Simulation summary

splitting of surface-bound MoO into adsorbed molybdenum and oxygen atoms on Si-terminated Mo$_{3}$Si(110) | r²SCAN+rVV10//rev-vdW-DF2 (remark: this method puts whole depositions too far uphill) | reaction energy with each species adsorbed separately: 0.66 eV
a-HfSiO$_{4}$, reaction Hf-O + H2O → Hf-OH + H-O of one molecule with one Hf-O bond, at one 2.1 Å bond picked for a low transition state, with the attacked Hf bonded to 5 O, and the leaving O to 3 Hf at angles of 97° and 108° to the bond | r²SCAN+rVV10 (remark: a learned potential made the glass; the attacked bond doesn't fully break) | ΔZPE‡ relative to the separated gas molecule and glass host: -0.02 eV | reaction-energy zero-point correction ΔZPE (free gas and pristine glass as reference): 0.08 eV
reaction Rh(EtCp)(chd)* → Rh(chd)* + (EtCp)* on Rh(111), chd: 1,3-cyclohexadiene | r²SCAN+rVV10//rev-vdW-DF2 (remark: the same calculation in rev-vdW-DF2 missed its lab check; the path may rise further; only an estimate, as no saddle converged; the slab's lower magnetic state isn't used) | energy barrier for the surface reaction from the adsorbed initial state: 0.36 eV | transition-state energy referenced to the vapour-phase reactant: -1.55 eV
amorphous indium-zinc oxide (1:3 In:Zn), O atom (neighbours Zn at 1.93 Å (which has 4 O), Zn at 1.95 Å (3 O), Zn at 1.95 Å (3 O), In at 2.22 Å (5 O); 2.48 Å from the defect) at an O vacancy (charge +1; the missing O was bonded to 1 In and 3 Zn; nearest metals Zn at 2.0 Å, Zn at 2.2 Å, In at 2.4 Å, Zn at 2.8 Å and Zn at 3.4 Å) | r²SCAN (remark: not checked against measurements; a learned potential made the glass; it may ionize in a larger cell; this form is never the stable one in HSE06) | A$_{iso}$(¹⁷O): -76.0 MHz | smallest-magnitude principal value of the ¹⁷O hyperfine tensor: -66.0 MHz | principal ¹⁷O hyperfine coupling constant of intermediate magnitude: -66.0 MHz | largest-magnitude principal value of the ¹⁷O hyperfine tensor: -97.0 MHz
the gas-phase dissociative electron attachment e⁻ + Si(NMe2)2(OH) → Si(NMe2)(OH) + NMe2⁻ | r²SCAN-D4//ωB97X-D3(BJ) (remark: not checked against measurements) | reaction threshold energy from thermochemistry at 0 K: 1.50 eV
the reaction Ru(EtCp)2(g) + 1/2 [AlCl3]2(g) + 13/2 H2(g) → RuAl(s) + 7 C2H4(g) + 3 HCl(g) | RPBE//rev-vdW-DF2 (remark: this method missed its lab check, putting depositions too far uphill) | reaction energy without zero-point or thermal corrections: 3.07 eV | reaction free energy at 200 °C with each gas at 1 bar: 1.04 eV | reaction free energy at 300 °C with each gas at 1 bar: 0.51 eV | reaction free energy at 400 °C with each gas at 1 bar: 0.02 eV
InGaZnO4 (R3m) with Al on 4% of the Zn sites (4.9×10²⁰ cm⁻³), crystal with Ga and Zn in separate layers, periodic array of neutral dopants, at the undoped r2SCAN lattice, no spin-orbit coupling | TASK on r²SCAN geometries (remark: the same calculation in HSE06 missed its lab check) | Burstein–Moss shift of the undoped host at the same electron concentration in the rigid-band approximation: 0.721 eV | Drude effective mass of the dopant-free host with as many conduction electrons, modelled with rigid bands: 0.369 m_0 | rigid-band unscreened plasma energy of the pristine host at equal electron density: 1.35 eV
low-density amorphous InGaZnO$_{4}$ (5.24 g/cm³), O atom (bonded to 2 In and 1 Zn; to 3 In and 1 Zn without the defect; 3.07 Å from the defect) at an O vacancy (charge +2; the missing O was bonded to 1 In, 1 Ga and 1 Zn; nearest metals Zn at 2.2 Å, Ga at 3.0 Å, Zn at 3.4 Å, In at 3.4 Å and Zn at 3.4 Å) | r²SCAN (remark: not checked against measurements; a learned potential made the glass; the structure isn't a minimum in HSE06; includes a lasting rearrangement of the glass; without the cell's charged background, about 0.2 eV higher per unit of positive charge; with the core hole its sign may differ) | initial-state chemical shift of the O 1s binding energy from its mean in the defect-free film: -0.16 eV | O 1s binding energy shift in the initial-state approximation, relative to the same atom without the defect: -0.40 eV